Computed values

With r2SCAN on HSE06 geometries, we obtain for a complex of a C dopant on an Al site and a Ca dopant on an Al site in corundum (Al2O3) (charge +1, spin 1/2, about C1 symmetry, nucleus: O with 4 Al at 1.87 to 2.04 Å, 2.74 Å from the atom with the most spin) (remark: a lower, rearranged state exists) a quadrupole coupling eQVzz/h of ¹⁷O of 1.41 MHz and a net spin on the atom (in its Voronoi cell) of 0.038 electrons.
With PBEsol on HSE06 geometries, we obtain for a complex of a F dopant on an O site and a Si dopant on a Hf site in monoclinic HfO2 (charge 0, spin 1/2, on the O site with 3 Hf at a mean 2.08 Å, about C1 symmetry, nucleus: O with 3 Hf at 2.09 to 2.16 Å, 2.49 Å from the atom with the most spin) (remark: the sign means little, as η is near 1) a quadrupole coupling eQVzz/h of ¹⁷O of 0.31 MHz.
With r2SCAN on HSE06 geometries, we obtain for a complex of a Ga dopant on a Zr site and a Ti dopant on a Zr site in monoclinic ZrO2 (charge 0, spin 1/2, about C1 symmetry, nucleus: O with 1 Ga at 1.92 Å, 1 Ti at 2.02 Å and 1 Zr at 2.13 Å, 2.49 Å from the atom with the most spin) (remark: a lower, rearranged state exists) a quadrupole coupling eQVzz/h of ¹⁷O of 3.82 MHz and a net spin on the atom (in its Voronoi cell) of 0.066 electrons.